With PBEsol, we obtain for Si: silicon with 2 O and 2 P added, and 2 Si removed, in charge state +1, structure d8a6bb an energy relative to the initial configuration of -2.22 eV. With PBE, we obtain for Ru4LaCsP4 [P4/mmm] a volumetric mass density of 6.44 g/cm^3, an energy above the lowest-energy combination of other phases of -12 meV per atom, a cohesive energy of 5.45 eV/atom and a density of states at the Fermi energy of 0.35 per eV per atom.